Calculated properties

We ran MS-PBEl on the FePd3(11-20) surface in R-3m (8.2 Å thick film) and found that its work function Φ is 4.40 eV.
We ran TM on the SrMgAu2Ge2(11-20) surface in P-3m1 (6.6 Å thick film) and found that its work function Φ is 3.55 eV.
When the CaAuBi2(101) surface in P4/nmm (12.6 Å thick film) is calculated with r2SCAN, the work function Φ is 4.10 eV.
When the (001) surface of Mg4YPt2 in P42/mnm (4.4 Å film) is calculated with r2SCAN, the work function Φ is 3.60 eV.